First-principles data

Task: estimate the DFT-r2SCAN result for Pd<sub>3</sub>InSn<sub>2</sub> in P2<sub>1</sub>/m.
Answer: Fermi-level DOS projected onto Pd 4d orbitals (per eV per Pd atom) 0.16, Fermi-level DOS projected onto In 5s orbitals (per eV per In atom) 0.090, Fermi-level DOS projected onto In 5p orbitals (per eV per In atom) 0.23, Fermi-level DOS projected onto Sn 5s orbitals (per eV per Sn atom) 0.071 and Fermi-level DOS projected onto Sn 5p orbitals (per eV per Sn atom) 0.30

Task: estimate the DFT-r2SCAN result for LaIr<sub>4</sub>In<sub>2</sub>Ge<sub>4</sub> in I-42m.
Answer: Fermi-level DOS projected onto Ge 4p orbitals (per eV per Ge atom) 0.15